According to r2SCAN+rVV10//rev-vdW-DF2, Al(CH₃) adsorbed on Rh(100) (A = 1.16 nm²) (remark: not checked against measurements; lies above a mixture of thinner and denser layers in rev-vdW-DF2) has an adlayer formation energy per adsorbate at 3.4/nm², with bulk Al, gaseous CH₄ and gaseous H₂ as reference states of -1.99 eV and an adlayer formation energy per adsorbate at 5.2/nm², with bulk Al, gaseous CH₄ and gaseous H₂ as reference states of -2.02 eV.